When a C_O-Mg_Si pair in alpha-quartz SiO2 (No. 154) (charge 0, spin 1, about C1 symmetry, nucleus: O with 1 C at 1.35 Å, 1 Si at 1.69 Å and 1 Mg at 2.13 Å, 1.35 Å from the atom with the most spin) is calculated with DD-PBE0 on HSE06 geometries (remark: the ground state is unsure), the ¹⁷O hyperfine coupling (Axx + Ayy + Azz)/3 is -10.4 MHz, the ¹⁷O dipolar hyperfine coupling T (A∥ = a_iso + 2T) is 8.08 MHz, the electric quadrupole interaction constant eQV_zz/h of O-17 is -8.86 MHz and the atomic spin population (Voronoi partitioning) is 0.167 electrons.
We ran B2GP-PLYP-D3(BJ)//ωB97X-D3(BJ) on the gas-phase dissociation GeMe3(CH2Ph) → GeMe3 + CH2Ph (remark: not checked against measurements; spin-contaminated) and found that its BDE(0 K) is 3.15 eV.
We ran LAK on r²SCAN geometries on an O atom (bonded to 2 Ga and 2 Zn; 3.41 Å from the defect) at interstitial H (charge +1; as a hydroxyl; nearest metals Ga at 2.5 Å, Zn at 2.5 Å, Ga at 2.7 Å, Ga at 3.4 Å and In at 3.4 Å) in a-InGaZnO4 (cooling rate 270 K/ps) (remark: such values missed their lab check; a learned potential made the glass) and found that its ¹⁷O quadrupolar coupling constant C_Q is -1.81 MHz.
When a C atom (bonded to O and Co, and to O of the surface) of intact adsorbed CoCp(CO)2 on OH-terminated m-HfO2(-111) (terminal OH: 2.3 nm⁻², bridging OH: 2.3 nm⁻²) (coverage 0.76 per nm²) is calculated with PBEsol ΔSCF on r²SCAN+rVV10 geometries (remark: its lab check passed, but had no case like this; a bond of the surface opens; less sure, as electrons probably drifted into a level that the hole pulls down), the C 1s binding energy (referenced to the vacuum level of the adsorbate-free surface, calibrated to one measured line) is 292.37 eV.
We ran r²SCAN on HSE06 geometries on O_P in InP (charge 0, spin 1/2, about Td symmetry, nucleus: P with 4 In at 2.55 to 2.58 Å, 4.09 Å from the atom with the most spin, mean of 12 alike) and found that its atomic spin population (Voronoi partitioning) is 0.023 electrons.
When an adlayer of atomic I on Mo/Si-terminated tetragonal MoSi2(110) (1.25 nm² cell) is calculated with rev-vdW-DF2, the work function for an areal density of 0.8 adsorbates per nm² is 4.88 eV, the mean atoms-in-molecules (Bader) net charge per adsorbate at 0.8 per square nanometre is -0.43 e, the work function for an areal density of 1.6 adsorbates per nm² is 5.10 eV, the mean atoms-in-molecules (Bader) net charge per adsorbate at 1.6 per square nanometre is -0.38 e, the work function for an areal density of 2.4 adsorbates per nm² is 5.23 eV and the mean atoms-in-molecules (Bader) net charge per adsorbate at 2.4 per square nanometre is -0.35 e.
We ran ωB97X-D3(BJ) on gaseous InH3⁺ (doublet, in loosely held pieces, cation of: indium trihydride) and found that its harmonic vibrational frequency of mode 1 of 6 (ascending order) is 238 cm⁻¹, its harmonic vibrational frequency of mode 2 of 6 (ascending order) is 423 cm⁻¹, its harmonic vibrational frequency of mode 3 of 6 (ascending order) is 645 cm⁻¹, its harmonic vibrational frequency of mode 4 of 6 (ascending order) is 657 cm⁻¹, its harmonic vibrational frequency of mode 5 of 6 (ascending order) is 2020 cm⁻¹ and its harmonic vibrational frequency of mode 6 of 6 (ascending order) is 2082 cm⁻¹.
We ran DFT (r2SCAN) on Ge (No. 227) (in uniaxial strain normal to (110), lateral lattice held) and found that its stored elastic energy at 1.2% elongation is 1.6 meV atom⁻¹, its stored elastic energy at 3% elongation is 9.4 meV atom⁻¹, its stored elastic energy at 6% elongation is 34.5 meV atom⁻¹, its stored elastic energy at 9% elongation is 72.4 meV atom⁻¹, its stored elastic energy at 12% elongation is 119.8 meV atom⁻¹ and its stored elastic energy at 15% elongation is 174.7 meV atom⁻¹.
We ran r²SCAN-D4//ωB97X-D3(BJ) on the entrance-channel complex of the gas-phase Ir(CH2CHCH2)(CO)3 + AlH3 → IrH(CO)3 + AlH2(CH2CHCH2) exchange reaction (singlet) (remark: not checked against measurements) and found that its enthalpy at 298 K with respect to the infinitely separated reactants is -59.5 kJ mol⁻¹.
When InGaZnO4 (R3m) containing 3.1×10²¹ cm⁻³ of Ti_Zn defects (25% of Zn sites) (crystal with Ga and Zn in separate layers, periodic array of neutral dopants, at the undoped r2SCAN lattice, no spin-orbit coupling) is calculated with LAK on r²SCAN geometries (remark: not checked against measurements; the band is ill-defined, so it's taken as rigid; dopant states pin the Fermi level, so the carrier count is an estimate), the Fermi energy measured from the bottom of the conduction band is 1.758 eV.
When the gas-phase dissociative ionization e⁻ + CHFBrI → CFBrI + H⁺ + 2 e⁻ is calculated with CCSD(T)//ωB97X-D3(BJ), the minimum energy thermochemically required for the reaction at 0 K is 17.66 eV.
We ran r²SCAN + Landauer transport on interstitial F at the Σ5(210)[001] STGB in CsCl-type RuAl (2.51 solute atoms per nm²) (remark: this method missed its lab check on pure metals' clean boundaries; the solute changed the boundary's structure; may not be converged) and found that its change in specific resistance relative to the clean grain boundary is 0.21 fΩ m², its RA is 2.02 fΩ m², its average reflection probability R is 72.9 % and its Landauer G/A is 0.3620 ×10¹⁵ S/m².
When gaseous IrCp(PF3) (name: (cyclopentadienyl)(trifluorophosphine)iridium) is calculated with ωB97M-V//ωB97X-D3(BJ) (remark: not checked against measurements; a ground state's spin is unsure), the IE_v is 7.22 eV, the ionization energy (adiabatic) is 6.88 eV, the EA_vert is 1.33 eV and the adiabatic EA is 1.76 eV.
We ran DFT (r2SCAN) on an In atom (bonded to 5 O; to 6 O without the defect; 2.82 Å from the defect) at interstitial H (charge -1; as a hydroxyl; nearest metals In at 2.6 Å, In at 2.6 Å, Zn at 2.7 Å, In at 2.8 Å and In at 2.8 Å) in amorphous In-Ga-Zn oxide (In:Ga:Zn = 4:1:1) (remark: such values missed their lab check, which had only other elements; a learned potential made the glass; metals trap two of the electrons, and in HSE06 such forms are almost never as stable as charge +1) and found that its quadrupole coupling constant C_Q of ¹¹⁵In is -304 MHz and its EFG tensor asymmetry is 0.79.
We ran RPBE//rev-vdW-DF2 on scission of surface-bound CCHCHC(CH)CHC into surface-bound CCHCHCCHC and CH on Ru(0001) and found that its transition-state energy relative to the adsorbed reactant is 0.42 eV.
When an O atom (bonded to 1 In and 2 Zn; to 2 In and 2 Zn without the defect; 3.08 Å from the defect) at interstitial H (charge -1; as H on metal; nearest metals Zn at 1.5 Å, In at 2.2 Å, Zn at 2.5 Å, In at 2.6 Å and Zn at 2.8 Å) in a-In-Zn-O (cation ratio In:Zn = 1:2) is calculated with LAK on r²SCAN geometries (remark: such values missed their lab check; a learned potential made the glass; usually not the lowest form at this charge; includes a lasting rearrangement of the glass), the ¹⁷O quadrupolar coupling constant C_Q is -2.16 MHz.